According to r²SCAN, Ga$_{3}$AgLa$_{4}$ (No. 123) has an unscreened Drude plasma energy of 2.69 eV, a lowest bare plasma energy over all polarisations of 2.53 eV, a lowest plasmon energy ħω_pl of 12.07 eV, a negative of the ratio of the real to the imaginary part of the permittivity at 633 nm of 0.18, a solar absorptance at zero transmittance of 39 % and a daylight transmittance of a 10 nm film of 22 %.

At the r²SCAN level, Ga$_{3}$PdSc (No. 221) shows an abs(C$_{Q}$) for Pd of 42.2 MHz and a highest zero-field quadrupole resonance frequency of the Pd nuclei of 12.6 MHz.

At the r²SCAN level, Hg$_{4}$SrF$_{10}$ (No. 87) shows an electron effective mass m* of 0.40 m_e.

At the r²SCAN+rVV10 shifted to the HSE06 gap level, BeAgKBr$_{4}$ (No. 11) shows a direct optical absorption onset E$_{onset}$ at 1 μm⁻¹ of 4.84 eV, a calculated absorption onset relative to the band gap of 0.42 eV, a direct optical absorption onset E$_{onset}$ at 10 μm⁻¹ of 5.55 eV, an optical absorption coefficient for vertical transitions at a wavelength of 589 nm of 0.00 per μm and an ideal solar cell efficiency for a 0.5 μm thick absorber with direct absorption only of 0.0 %.

According to r²SCAN, L21 SnHfNi$_{2}$ has an average Bader charge of Ni of -0.72 e, an average Bader charge of Hf of 1.53 e and an average Bader charge of Sn of -0.09 e.

According to r²SCAN, Al$_{4}$PtPd$_{3}$Y$_{2}$ (No. 115) has an optical reflectivity R at 450 nm of 44 %, an optical reflectivity R at 550 nm of 58 %, an optical reflectivity R at 633 nm of 71 % and an optical reflectivity R at 650 nm of 72 %.

According to r²SCAN, BeKRbH$_{4}$ (No. 63) has a calculated smallest direct gap of 4.94 eV.

According to r²SCAN+rVV10, SnCs$_{4}$O$_{4}$ (No. 14) has an electron effective mass m* of 0.39 m_e.

According to r²SCAN, Zn$_{2}$Ag$_{4}$MgLa (No. 166) has a Re ε$_{r}$ at 633 nm wavelength of -14 and an imaginary part of the dielectric function at 633 nm of 12.

At the r²SCAN+U+rVV10 level, SnMn$_{2}$Tl$_{3}$Cl$_{9}$ (No. 164) shows a 6s orbital population per Tl atom (occupied states) of 2.0, a VBM-referenced center of mass of the occupied Tl 6s partial DOS of -4.38 eV, a 6p orbital population per Tl atom (occupied states) of 0.6, a 3d orbital population per Mn atom (occupied states) of 5.2, a VBM-referenced center of mass of the occupied Mn 3d partial DOS of -3.46 eV and a 5s orbital population per Sn atom (occupied states) of 1.9.

At the r²SCAN level, RuWTi$_{2}$ (No. 123) shows a Re ε$_{r}$ at 633 nm wavelength of 2.5 and an imaginary part of the dielectric function at 633 nm of 24.

At the r²SCAN+rVV10 level, C$_{7}$H$_{7}$NO$_{6}$Sr (No. 2) shows an elastic shear modulus of 15.7 GPa, an E-modulus of 40.4 GPa, a Poisson ratio (ν) of 0.29, a mass per unit volume of 2.17 g/cc, a bulk modulus −V(∂P/∂V) of 26.3 GPa and a universal anisotropic index of 3.1.